First-principles data

formula & symmetry & theory & remark & result \\
\hline
MoPd₂Zn & P4/mmm & DFT-r2SCAN & metallic, and in good metals electrons carry most of the heat & ratio of bulk to shear moduli (K/G) 2.10; speed of longitudinal sound waves 5.47 km s⁻¹; transverse speed of sound 2.95 km s⁻¹; mean acoustic wave velocity 3.30 km s⁻¹; Debye temperature θ_D 403 K; glass limit of κ_lat 1.1 W m⁻¹ K⁻¹ \\
CsLiSi₂O₅ & P2₁ & DFT-r2SCAN & - & volume per atom 14.3 Å³ per atom \\